Calculations on the In vacancy at the In-core Lomer dislocation in InP (F-43m, #216) (Burgers vector 1/2⟨110⟩, line along ⟨110⟩, glide plane (001), core structure: 5/7 ring, one defect per 16.7 Å of line) with HSE06 on r²SCAN geometries (remark: not checked against measurements; the crystal between the cell's cores is strongly sheared; a neighbour fills the vacancy at the core or in the bulk) yield a ground-state charge of the core-segregated defect with E_F at the middle of the band gap of 1 e, a most stable charge state in the bulk with the Fermi level at mid-gap of 1 e, a (+3/+1) transition level above the bulk valence band maximum for the defect in bulk material of 0.39 eV and a (+1/-3) transition level above the bulk valence band maximum for the defect in bulk material of 1.08 eV.

Calculations on Fe on Ga's site at the As core of the Lomer edge dislocation in GaAs (F-43m) (Burgers vector 1/2⟨110⟩, line along ⟨110⟩, glide plane (001), core structure: 5/7 ring, one defect per 16.0 Å of line) with HSE06 on r²SCAN geometries (remark: not checked against measurements; the crystal between the cell's cores is strongly sheared) yield a stable q (core site, E_F 47% of the way from VBM to CBM) of -1 e, a ground-state charge of the defect in bulk material away from the dislocation, Fermi level 47% of the gap above the valence band edge of -1 e and a (0/-1) transition level above the bulk valence band maximum for the defect in bulk material of 0.36 eV.

With HSE06 on r²SCAN geometries, we obtain for Zn dopant on the Ga sublattice at the P-core Lomer dislocation (pure edge) in GaP (F-43m, #216) (Burgers vector 1/2⟨110⟩, line along ⟨110⟩, glide plane (001), core structure: 5/7 ring, one defect per 15.4 Å of line) (remark: not checked against measurements; the crystal between the cell's cores is strongly sheared) a ground-state charge of the core-segregated defect with E_F at the middle of the band gap of -1 e and a most stable charge state in the bulk with the Fermi level at mid-gap of -1 e.

Calculations on an added W atom in a-In2O3 (Fermi energy at midgap) with r²SCAN+rVV10 on r²SCAN geometries (remark: not checked against measurements; a learned potential made the glass; the cell was lower at charge +4 and +5, which isn't counted) yield a stable charge state q of 6 e.

With PBEsol on r²SCAN geometries, we obtain for an added Mg atom in a-CaMgSi2O6 (Fermi energy at midgap) (remark: not checked against measurements; a learned potential made the glass) a stable charge state q of 2 e.

With HSE06 on r²SCAN geometries, we obtain for S_Sb at the Ga core of the 30° Shockley partial dislocation in GaSb (F-43m, #216) (Burgers vector 1/6⟨112⟩, line along ⟨110⟩, glide plane (111), core structure: glide set, with its core atoms paired along the line, one defect per 17.3 Å of line) (remark: not checked against measurements; an electronic state is unsure) a ground-state charge of the core-segregated defect with E_F at the middle of the band gap of 1 e and a most stable charge state in the bulk with the Fermi level at mid-gap of 1 e.

With HSE06 on r²SCAN geometries, we obtain for Si on an interstitial site at the Shockley partial with a 90° angle between Burgers vector and dislocation line in Si (Fd-3m, #227) (Burgers vector 1/6⟨112⟩, line along ⟨110⟩, glide plane (111), core structure: glide set, with the single-period reconstruction, one defect per 15.4 Å of line) (remark: not checked against measurements) a ground-state charge of the core-segregated defect with E_F at the middle of the band gap of 0.00 e, a most stable charge state in the bulk with the Fermi level at mid-gap of 2 e, a Fermi level above the bulk VBM at which the defect at the core changes between charge states 0 and -1 of 0.83 eV, a (+2/+1) transition level above the bulk valence band maximum for the defect in bulk material of 0.70 eV, a (+1/0) transition level above the bulk valence band maximum for the defect in bulk material of 0.76 eV and a (0/-1) transition level above the bulk valence band maximum for the defect in bulk material of 0.96 eV.

Calculations on an added Ba atom in a-La2O3 (Fermi energy at midgap) with DD-PBE0 on r²SCAN geometries (remark: not checked against measurements; a learned potential made the glass) yield a stable charge state q of 2 e.